DFT results

AM05 run on MgCrRh2 (P4/mmm) finished: magnetization M = 0.56 μB per atom
PBEsol+DMFT run on Cd3 Mn1 S3 Se1 (Amm2), -1% biaxial strain in the (001) plane finished: largest long-lived d-shell local moment in the paramagnetic state = 4.785 Bohr magnetons, largest unscreened (instantaneous) d-shell local moment = 4.807 Bohr magnetons